Simulation summary

triclinic Ti2FeMgO6 in P1 by PBE+U → lattice parameter along the a axis 5.115 Å, b 5.116 Å, length of lattice vector c 5.550 Å
tetragonal PdCoMn2 in P4/mmm by DFT-PBE → lattice parameter along the a axis 2.969 Å, length of lattice vector c 6.119 Å, crystallographic density Dx 8.473 g/cm3, mean nearest-neighbour distance 2.559 Å
monoclinic Nb5TaN6 in C2/m, -2% biaxial strain parallel to (001) by DFT-PBEsol → lattice parameter along the a axis 15.74 Å, b 3.014 Å, length of lattice vector c 5.495 Å, crystallographic density Dx 9.849 g/cm3, mean nearest-neighbour distance 2.135 Å, shortest N nearest-neighbour distance 2.093 Å
tetragonal Ti2CaSrO6 in P4mm by DFT-PBEsol → lattice parameter along the a axis 3.857 Å, length of lattice vector c 7.839 Å, crystallographic density Dx 4.550 g/cm3, mean nearest-neighbour distance 2.025 Å